First-principles data

fluorinated bixbyite In2O3(111) bearing 3.4 F per nm² in bridging sites, recoil ejection of O from the surface, kicked atom O (3 O-In bonds to the surface, height 0.63 Å below the highest atom), launched at 50° to the outward surface normal, azimuth random among open directions, cell area 1.78 nm², 0 K; r2SCAN+rVV10 on r2SCAN geometries (remark: not checked against measurements); vertical dissociation energy for removing a neutral oxygen atom at fixed geometry 6.33 eV